Calculated properties

a-InGaZnO4 containing one V_O, sample #4 (168 atoms), Fermi level at the CBM, relative to ½O2 / HSE06 (remark: a learned potential made the glass; not checked against measurements) / sum of the lowest formation energy and the long-range migration barrier, charge +2: 3.79 eV